Calculated properties

Task: estimate the OFR2 result for AgNaK2O2 (No. 115).
Answer: energy relative to the composition-weighted average of KNaO and KAgO in their P4/nmm forms 2.651 meV per atom

Q: What does HSE06 hybrid DFT give for K4NaAg3O4 (I-42m) (remark: doubtful: it includes the strain energy of another functional's geometry)?
A: The energy relative to the composition-weighted average of KNaO and KAgO in their P4/nmm forms is -2.795 meV per atom.